Simulation summary

Q: What does DFT (r2SCAN) give for the O interstitial (O(i)) in Si2CN4 in Aea2 (remark: this charge state isn't settled)?
A: The nearest-neighbour distance dNN of O (neighbour: N), charge +1 is 1.37 Å.

Q: What does hybrid DFT (HSE06) give for the O interstitial (O(i)) in Al7GaN8 in Cm (alloy with an ordered atomic arrangement)?
A: The nearest-neighbour distance dNN of O (neighbour: N), charge +1 is 1.36 Å, the nearest-neighbour distance dNN of O (neighbour: N), charge 0 is 1.46 Å and the nearest-neighbour distance dNN of O (neighbour: Al), charge -2 is 1.78 Å.

Task: estimate the hybrid DFT (HSE06) result for interstitial O in alpha-Si3N4 in P31c.
Answer: nearest-neighbour distance dNN of O (neighbour: N), charge +1 1.36 Å, nearest-neighbour distance dNN of O (neighbour: N), charge 0 1.46 Å and nearest-neighbour distance dNN of O (neighbour: Si), charge -2 1.72 Å